hexagonal lanthanum sesquioxide, Va(O)–F(O) pair, charge -3, spin 1, on the O site with 6 La at a mean 2.73 Å and the O site with 4 La at a mean 2.39 Å, about C1 symmetry, nucleus: La with 6 O at 2.41 to 3.16 Å, 3.75 Å from the atom with the most spin | DFT-HSE06 (remark: the ground state is unsure) | Voronoi spin population of the atom: 0.231 electrons | atomic s spin population ρ_s (PAW sphere): 0.003 electrons | PAW-sphere p spin population of the atom: 0.010 electrons | integrated d spin density inside the atomic PAW sphere: 0.080 electrons | atomic f spin population ρ_f (PAW sphere): 0.011 electrons
rutile germanium(IV) oxide in #136, Rh(Ge) center, charge +1, spin 1, about D2h symmetry, nucleus: Rh with 6 O at 1.91 to 1.92 Å, part of the defect and with the most spin | DFT-HSE06 | Voronoi spin population of the atom: 1.088 electrons | atomic s spin population ρ_s (PAW sphere): 0.003 electrons | integrated d spin density inside the atomic PAW sphere: 1.088 electrons | atomic f spin population ρ_f (PAW sphere): -0.002 electrons